First-principles data

| compound | symmetry | system | method | remark | result |
|---|---|---|---|---|---|
| C2H2/Mo(111) | - | - | detailed balance with unit sticking on rev-vdW-DF2 | this method missed its lab check on binding energies | log10 of the desorption rate constant in s⁻¹ (200 °C) -20.2; log10 of the desorption rate constant in s⁻¹ (300 °C) -13.7; log10 of the desorption rate constant in s⁻¹ (400 °C) -9.2 |
| interstitial oxygen in amorphous indium gallium zinc oxide (In:Ga:Zn = 2:1:1) | - | EF = E_CBM, μ_O = ½E(O2), peroxide site, bond lengths at q = 0: O(1)–Ga 2.09 Å, O(1)–In 2.29 Å, O(2)–In 2.18 and 2.19 Å | r2SCAN | a learned potential made the glass; not checked against measurements, and a related check on crystals missed; one site in one model | formation energy (charge 0) 0.63 eV; formation energy (charge -2) -0.56 eV |
| amorphous multicomponent oxide with In, Ga and Zn cations in a mole ratio of 1:3:6 | - | Zn atom (bonded to 5 O; 3.60 Å from the defect) at an O vacancy holding two H (charge 0; as two H on metals; the missing O was bonded to 1 In, 1 Ga and 2 Zn; nearest metals Ga at 1.8 Å, Zn at 1.8 Å, Zn at 2.5 Å, In at 2.9 Å and Zn at 3.5 Å) | HSE06 on r²SCAN geometries | such values missed their lab check; a learned potential made the glass; includes a lasting rearrangement of the glass | quadrupole coupling C_Q of ⁶⁷Zn 5.2 MHz |
| interstitial fluorine in amorphous indium gallium zinc oxide (In:Ga:Zn = 3:1:1) | - | charge -1, as a fluoride ion, with F bonded to Ga at 1.95 Å, Zn at 2.12 Å, In at 2.25 Å | r2SCAN | a learned potential made the glass | highest harmonic wavenumber of the defect's atoms, with the host held 427 cm-1; Bader charge of that F -0.80 e |
| amorphous In-Zn-O with In:Zn = 5:1 | - | Zn atom (bonded to 5 O; 2.52 Å from the defect) at interstitial H (charge -1; as a hydroxyl; nearest metals Zn at 2.5 Å, In at 2.6 Å, In at 2.8 Å, In at 2.9 Å and In at 2.9 Å) | r2SCAN | not checked against measurements; a learned potential made the glass; it may ionize in a larger cell; metals trap two of the electrons, and in HSE06 such forms are almost never as stable as charge +1; includes a lasting rearrangement of the glass; without the cell's charged background, about 0.2 eV higher per unit of positive charge; with the core hole its sign may differ | initial-state Zn 1s binding-energy shift (relative to its element's mean in the defect-free film) 0.04 eV; initial-state Zn 1s binding-energy shift (relative to the same atom without the defect) -0.36 eV |
| amorphous multicomponent oxide with In, Ga and Zn cations in a mole ratio of 1:1:2 | - | Ga atom (bonded to 4 O; 3.93 Å from the defect) at interstitial H (charge +1; as a hydroxyl; nearest metals In at 2.5 Å, Zn at 2.5 Å, Zn at 2.5 Å, Ga at 2.9 Å and In at 3.2 Å) | HSE06 on r²SCAN geometries | such values missed their lab check; a learned potential made the glass | quadrupole coupling C_Q of ⁷¹Ga 13.4 MHz |
| gas-phase dissociation Ta(NEt)I3 → Ta(NEt)I2 + I | - | - | PBE0-D3(BJ)//ωB97X-D3(BJ) | not checked against measurements | bond dissociation energy at 0 K 3.53 eV |
| gas-phase reaction Rh(hfac)(chd) + H2 → RhH(chd) + Hhfac | - | chd: 1,3-cyclohexadiene, hfac: hexafluoroacetylacetonato | ωB97M-V//PBE0-D3(BJ) | not checked against measurements | reaction enthalpy at 298 K 195.1 kJ/mol; Gibbs energy of reaction at 298 K and 1 bar 170 kJ/mol; Gibbs energy of reaction at 500 K and 1 bar 151 kJ/mol; Gibbs energy of reaction at 700 K and 1 bar 133 kJ/mol |
| interstitial chlorine in amorphous indium gallium zinc oxide (In:Ga:Zn = 1:2:1) | - | Fermi level at the conduction band edge, relative to ½Cl2 | DD-PBE0 | a learned potential made the glass; not checked against measurements | standard deviation over sites of the formation energy (charge -1) 0.60 eV |
| gaseous WOBr | - | name: bromooxotungsten | ωB97M-V//ωB97X-D3(BJ) | - | ground-state spin multiplicity 4 |
| isolated Cs atom on defective free-standing ML 1H-MoSe2 (one V_Se, upper Se sublayer) | - | - | RPBE on r²SCAN+rVV10 geometries | the same calculation in r2SCAN+rVV10 missed its lab check | binding energy (at its deepest site, against the free atom, positive if bound) 2.06 eV; energy relative to the free atom (at the transition state for passing through) 7.58 eV; energy relative to an adatom on the pristine sheet (at its deepest site) -1.06 eV; energy relative to an adatom on the pristine sheet (at the transition state for passing through) 8.59 eV |
| loss of CF3 from TeH(CF3) to give TeH in the gas phase | - | - | r²SCAN-D4//ωB97X-D3(BJ) | not checked against measurements | bond dissociation energy at 0 K 2.02 eV |
| pristine Ru(0001) | - | Cl atom (in BCl2; bonded to B, and to Ru of the surface; one of 2 alike) of the adsorbed product of the step BCl3 → BCl2* + Cl*, adsorption density 0.99 nm⁻² | RPBE ΔSCF on r²SCAN+rVV10 geometries | its lab check passed, but had no case like this; the product may have lower forms | core-level Cl 2p3/2 binding energy (from the Fermi level, calibrated to one measured line) 199.15 eV |
| otherwise clean silicon (001)-2×1 surface with one antimony atom just beneath the site | - | reaction Cl* + H* → HCl(g) (recombinative desorption) at the two atoms of one dimer (Si-Cl and Si-H), 2.36 nm² surface cell | RPBE//r²SCAN+rVV10 | not checked against measurements | reaction energy (to the separated products) 2.33 eV |
| stack of monoclinic HfO2(001) between TaN(001) electrodes | - | at interface 1 | PBEsol | one small model of the interface; the same calculation in HSE06 failed its lab check | electron barrier from the Fermi level to the oxide's CBM 0.47 eV |
| w-Zn0.67Mg0.33O with 4.17% Y and 2.08% compensating vacancies on the cation sublattice | - | zero external stress, random alloy modelled by one Zn29Mg16Y2O48 SQS, no domain walls | PBEsol | not checked against measurements | elastic constant C11 184 GPa; elastic constant C12 111 GPa; elastic constant C13 95 GPa; elastic constant C33 158 GPa; elastic constant C44 41 GPa |
| amorphous multicomponent oxide with In, Ga and Zn cations in a mole ratio of 3:2:1 | - | In atom (bonded to 5 O; 3.47 Å from the defect) at interstitial H (charge -1; as H on metal; nearest metals In at 1.9 Å, In at 1.9 Å, Zn at 2.7 Å, In at 3.2 Å and In at 3.3 Å) | LAK on r²SCAN geometries | such values missed their lab check, which had only other elements; a learned potential made the glass; usually not the lowest form at this charge | quadrupole coupling C_Q of ¹¹⁵In -311 MHz |
| α-cristobalite SiO2(101) with 2.4 OSiMe3 and 2.4 OH per nm² | - | C atom (in C4H8O; bonded to 2 H and 2 C; one of 2 alike) of reacted butanal (turned into C5H11O (with CH3 from the slab, on Si)), coverage 0.61 per nm² | PBEsol ΔSCF on r²SCAN+rVV10 geometries | not checked against measurements; one of several forms of this termination; other products may be lower | core-level C 1s binding-energy shift (relative to C bonded to 2 H and 2 C in gaseous butanal, 1.52 and 1.52 Å from its heavy neighbours) -1.24 eV |
| amorphous InGaZnO4 | - | Ga atom (bonded to 5 O at 1.86 to 2.11 Å), defect-free, quenched sample 1 | r2SCAN | such values missed their lab check; a learned potential made the glass | quadrupole coupling C_Q of ⁷¹Ga -26.6 MHz; field-gradient asymmetry η 0.21 |
| Al3Zr | I4/mmm | off-center Cl on Zr's site, D023 structure | r2SCAN | - | relaxation volume (200-site supercell) 6.5 Å³; distance from the defect atom to the nearest Al atom 2.53 Å; displacement of the Cl defect atom from the center of its site 1.06 Å; Bader charge of the Cl defect atom -1.20 e |
| a free-standing (110) film of 8 cation layers cut from polar orthorhombic (Pca21) Hf0.5Zr0.5O2 | - | polar axis c, Hf and Zr in alternate planes, at +3% biaxial strain, bare | r²SCAN+rVV10 | the same calculation in HSE06 missed its lab check; the k-mesh can miss a band edge | ionisation energy (from the bulk band edge, mean of both faces) 6.17 eV |
| H/Ge(100)-(2×1) at 1 ML coverage (one H on each dimerized Ge) | - | band of the antisymmetric deformation of CH3 bonded to C (mixed with the scissor of CH2 bonded to C and N; 5 modes per cell) at the reacting site after the step Ge-H* + Hf(NEtMe)4 → Ge-Hf(NEtMe)3* + HNEtMe, cell area 1.3 nm² | r²SCAN+rVV10 | not checked against measurements; this method's intensities are noisy on Si and Ge, and weak ones by twofold or more; the product may have lower forms | infrared intensity (per cell, field normal to the surface) 15 km/mol |
| gaseous SiF2(SH) | - | name: difluoro(sulfanyl)silicon | ωB97M-V//ωB97X-D3(BJ) | - | change in the cation's energy on relaxing from the neutral's geometry -1.33 eV; change in the anion's energy on relaxing from the neutral's geometry -0.82 eV |
| isolated neutral K–Sr atom pair | - | lowest electronic state found, relative to the separated-atom limit | scalar-relativistic Hartree-Fock | not checked against measurements | interaction energy (0.6 Å apart) 776.3 eV; interaction energy (0.7 Å apart) 493.6 eV; interaction energy (0.8 Å apart) 327.7 eV; interaction energy (0.9 Å apart) 219.8 eV; interaction energy (1 Å apart) 148.4 eV; interaction energy (1.1 Å apart) 104.7 eV |